DFT results

Ca2CdAuZn4 in #6 by GGA-PBEsol => near-Fermi-level density of states (DOS, window half-width ≈ 0.4 eV) 0.519 states/eV per atom, energy of mixing ΔE_mix (reference states: CaAuZn2 and CaCdZn2, both in space group Cmcm) 13.17 meV atom⁻¹
Sr3Pt4Zn4 in I-43m by AM05 => near-Fermi-level density of states (DOS, window half-width ≈ 0.4 eV) 0.371 states/eV per atom
Sn5Ge3Si4 in #6, In atom occupying a Sn lattice site (InSn) (site 5 of 5), 1-in-10 replacement by GGA-PBEsol => near-Fermi-level density of states (DOS, window half-width ≈ 0.4 eV) 0.147 states/eV per atom
Pd2PtAl in #123 by MS1 => near-Fermi-level density of states (DOS, window half-width ≈ 0.4 eV) 0.672 states/eV per atom, energy of mixing ΔE_mix (reference states: Pt3Al and Pd3Al, both in space group Pm-3m) -3.770 meV atom⁻¹
Ba4PdSeI2 in #10, neutral antisite Se on the Pd sublattice (SePd), 32-site supercell by HSE03 => near-Fermi-level density of states (DOS, window half-width ≈ 0.4 eV) 0.619 states/eV per atom
Ta3MoSi2 in #42, neutral antisite Si on the Mo sublattice (SiMo), 36-site supercell by r²SCAN => near-Fermi-level density of states (DOS, window half-width ≈ 0.4 eV) 0.610 states/eV per atom
NbCr3C4 in #221 by BEEF-vdW => near-Fermi-level density of states (DOS, window half-width ≈ 0.4 eV) 0.757 states/eV per atom, spin polarization near EF 56.10 %, maximum site-projected spin moment 1.944 μ_B
Co7Ni5 in #25 by HSE06 => near-Fermi-level density of states (DOS, window half-width ≈ 0.4 eV) 0.339 states/eV per atom, spin polarization near EF -29.19 %, maximum site-projected spin moment 2.105 μ_B
NbC in P-6m2 by HSE06 => near-Fermi-level density of states (DOS, window half-width ≈ 0.4 eV) 0.616 states/eV per atom
ordered YTe0.5Se0.5 in #99, I atom occupying a Te lattice site (ITe), 1-in-8 replacement by r2SCAN+SOC => near-Fermi-level density of states (DOS, window half-width ≈ 0.4 eV) 0.477 states/eV per atom
FeCo3Si4 in #146, neutral antisite Co on the Si sublattice (CoSi) (next to 5 Co, 2 Fe and 6 Si), 32-site supercell by HSE06 => near-Fermi-level density of states (DOS, window half-width ≈ 0.4 eV) 0.119 states/eV per atom, spin polarization near EF 77.98 %, net μ_spin per cell 13 μ_B, maximum site-projected spin moment 2.008 μ_B
SrIn6Ga2 in P4/mmm, neutral In-on-Sr antisite, 36-atom cell by HSE06 => near-Fermi-level density of states (DOS, window half-width ≈ 0.4 eV) 0.392 states/eV per atom